First-principles data

crystal; symmetry; case; method; remark; result
Ca4 F1 H7; P-43m; -; GGA-PBEsol; -; B0 51 GPa
LiAuO2; Cmcm; -; PET-OMat-S (machine-learned potential); -; lowest zone-center optical phonon frequency (negative if imaginary) -178.5 1/cm
Co5 Ni1; P2/m; -; r²SCAN; -; Co-site bond length averaged over the 12 nearest neighbours 2.474 Å
Au1 C2 Sb1 Ti4; P-6m2; -; vdW-DF-cx; -; density of states within about 0.2 eV of the Fermi energy 0.631 states/eV per atom
Mg4 Se3 Te1; Cm; -; WC; -; calculated direct band gap 1.907 eV
Bi1 Cu2 Li1 S4; I-42m; ε_biax = -0.75% in the (001) plane; GGA-PBEsol; -; volume 20.3 Å³/atom
C15 ZrNi2; -; -; HSE; doubtful: it includes the strain energy of another functional's geometry; heat of formation -0.30 eV per atom
S1 Se3 Sn2; P-3m1; -; rVV10; -; heat of formation -0.35 eV per atom
Cd4 Hg2 S1 Te5; P3m1; ε_biax = -1% in the (0001) plane; GGA-PBEsol; -; "E_strained − E_unstrained 1.527 meV/atom; mean in-plane stress σ∥ (positive = tensile) -0.755 GPa"
As1 Ga1 In1 P1; P-4m2; uniaxially strained by +1.5% along [001], zero transverse strain; GGA-PBEsol; without LO-TO splitting; highest-frequency Γ mode without LO–TO splitting 335 1/cm
Ag1 Hf2 Pd1; Fm-3m; -; r2SCAN+rVV10; -; volume 18.6 Å³/atom
Ag3 Ga1 La2; Cm; -; PET-OMat-S (machine-learned potential); -; lowest zone-center optical phonon frequency (negative if imaginary) 45.88 1/cm
La1 Na1 O1 Te1; P4/nmm; -; GGA-PBEsol; -; volume 23.2 Å³/atom
F2 O3 Te2; P-1; ε_biax = -1% in the (001) plane; rVV10; -; calculated direct band gap 3.078 eV
Hf1 S4 Se2 Sn2; Cm; ε_biax = +2.4% in the (001) plane; HSE06+D3(BJ); -; "calculated direct band gap 1.302 eV; E_strained − E_unstrained 11.96 meV/atom; mean in-plane stress σ∥ (positive = tensile) 3.387 GPa"
Ge1 Pb5 Sn2; Cmm2; -; r²SCAN; -; heat of formation 0.16 eV per atom
C3 Si2 Ti1; P3m1; 15 GPa; GGA-PBEsol; without LO-TO splitting; highest-frequency Γ mode without LO–TO splitting 890 1/cm
Sc2 Se1 Te2; Cc; -; OFR2; doubtful; average electron effective mass 0.82 m_e
M-type LuTaO4; C2/c; -1.5% uniaxial strain along [001], other dimensions held; optPBE-vdW; -; "E_strained − E_unstrained 3.189 meV/atom; applied uniaxial stress (σ > 0 for tension) -5.168 GPa"
C3 Nb4; I4/mmm; keeping the W4C3 lattice; r²SCAN; -; density of states within about 0.2 eV of the Fermi energy 0.374 states/eV per atom
Si3 Sn2; R3m; -; r2SCAN+SOC; -; density of states within about 0.4 eV of the Fermi energy 0.038 states/eV per atom
C1 Hf1 Mo1; Fmmm; -; GGA-PBEsol; -; "longitudinal wave speed cL in a polycrystal 5.564 km/s; polycrystalline transverse sound velocity 2.883 km/s; Debye temperature ΘD from the average sound velocity 411.6 K"
La2YCu3O6; C2/m; -; r²SCAN; -; volume 17.1 Å³/atom
Nb2 Sn1; Fmmm; -; r²SCAN; -; density of states within about 0.4 eV of the Fermi energy 0.481 states/eV per atom